Simulation summary

We ran DFT-HSE06 on PdMg2 [I41/amd] and found that its density of states within about 0.4 eV of the Fermi level is 0.335 states/eV per atom. When Zr2Mg [C2/m] is calculated with DFT-r2SCAN, the density of states within about 0.2 eV of the Fermi level is 0.532 states/eV per atom and the mean Fermi velocity is 4.282 10⁵ m/s. We ran r2SCAN+rVV10 on a neutral vacant C site (9-fold site) in CoZrC [P-62m] (27-atom supercell) and found that its density of states within about 0.4 eV of the Fermi level is 0.408 states/eV per atom, its spin polarisation near the Fermi level is -8.89 %, its net spin moment of the cell is 6.739 μB and its largest spin moment on one atom is 1.299 μB. We ran DFT-HSE06 on the (100) surface of Cd4HgO5 [C2/m] (4.8 Å film) (remark: doubtful: it includes the strain energy of another functional's geometry) and found that its surface energy is 1.21 J/m². We ran vdW-DF-cx on Mg4Ca3(001) [I4/mmm] (slab thickness = 14.7 Å) and found that its computed band gap is 0.00 eV. We ran DFT-PBEsol on Si-site Ga in Al2Fe5Si [Fmmm] (1/4 substitution) and found that its substitution energy is 1.40 eV. When IrYLa2O7 [Ama2] is calculated with DFT-r2SCAN (remark: doubtful: the cell and its end members may not have kept one structure), the energy of mixing from La3IrO7 and Y3IrO7 in the Cmcm structure is -8.745 meV/atom. When Cu14Au20Pt [R3] is calculated with DFT-PBEsol, the density of states within about 0.4 eV of the Fermi level is 0.311 states/eV per atom. When Cr substituting for Mo in Ti2MoSi2 [P4/mbm] (1 in 6) is calculated with DFT-HSE06, the substitution energy is 1.68 eV. When ZnIrY(100) [Cmcm] (slab thickness = 4.1 Å) is calculated with DFT-PBEsol, the work function is 3.38 eV. We ran DFT-r2SCAN on a neutral Cu vacancy in KCuTe [P63/mmc] (24-atom cell) (remark: doubtful) and found that its net spin moment of the cell is 0.173 μB and its largest spin moment on one atom is 0.020 μB. We ran DFT-PBEsol on Cs2Cd2Br5Cl [I4/mmm] (remark: doubtful) and found that its hole mass (harmonic mean over directions) is 0.461 m_e. When a neutral vacant Cd site (site 2 of 5) in ZnCd5S3Se3 [Cm] (24-atom host supercell, chemical potentials taken from the elemental phases) is calculated with MACE-MPA-0+D3(BJ) (machine-learned potential), the formation energy is 2.67 eV. We ran HISS on a neutral vacant Pd site (next to 4 Cu, 4 Pd and 4 Sn) in Sn2Cu3Pd4 [C2/m] (36-atom supercell) and found that its density of states within about 0.4 eV of the Fermi level is 0.261 states/eV per atom. When In3Pt2PdTi3 [P-6] is calculated with DFT-r2SCAN, the net magnetic moment is 0.22 μB per atom. When Sn2Al2AgLiSe8 [Imm2] is calculated with SCAN (remark: doubtful: it includes the strain energy of another functional's geometry), the energy of mixing from AgAlSnSe4 and LiAlSnSe4 in the Imma structure is -0.159 meV/atom. When a neutral Ta-on-Si antisite (site 1 of 2) in ScSi2TaO8 [I-4] (24-atom cell, from the pure elements) is calculated with MACE-MPA-0 (machine-learned potential), the formation energy is -0.28 eV. When Mg4TeS3O16 [P-43m] is calculated with DFT-PBEsol, the median energy of the optical transitions is 11.42 eV. We ran DFT-HSE06 on Ba3Se2Po [P-3m1] and found that its computed widest gap near the Fermi level is 2.140 eV and its computed gap between filled and empty levels is 2.140 eV. When PtCo3(100) [I4/mmm] (slab thickness = 3.6 Å) is calculated with PBEsol+DMFT, the largest lasting moment of a d shell in the paramagnet is 1.706 μB and the largest instantaneous moment of a d shell is 1.912 μB. When CuNiMo [P-6m2] is calculated with DFT-PBEsol, the density of states within about 0.4 eV of the Fermi level is 0.462 states/eV per atom. When Br-site Se in a sheet of Sc2O2ClBr (1/4 substitution) is calculated with DFT-HSE06 (remark: doubtful), the electron affinity is 5.99 eV. When the (101) surface of Sc8InS4 [I4/m] (3.4 Å film) is calculated with DFT-PBEsol, the surface energy is 1.30 J/m². We ran DFT-PBEsol on P-site As in Fe2LaPN [Cmcm] (1/6 substitution) (remark: doubtful) and found that its density of states within about 0.4 eV of the Fermi level is 0.751 states/eV per atom, its spin polarisation near the Fermi level is -0.17 % and its largest spin moment on one atom is 1.162 μB.